First-principles data

Ca2Ru3O8 (C2/m) by HSE03 → max. atomic spin moment ms 1.350 μB
CrSCl (P3m1), sheet, 2 layers by HSE06 hybrid DFT → max. atomic spin moment ms 3.018 μB